At the LDA level, NbFePbBaO6 [#216] (remark: doubtful: it includes the strain energy of another functional's geometry) shows an energy of mixing from Ba2FeNbO6 and Pb2FeNbO6 in the Fm-3m structure of -0.164 meV/atom.